First-principles data

At the GGA-PBE level, SiSn(010) (space group Amm2, No. 38) (hydrogen-terminated film, 15.0 Å thick) shows a distance between the film's outermost nuclei other than H of 13.01 Å and a shortest distance between two atoms other than H of 2.367 Å.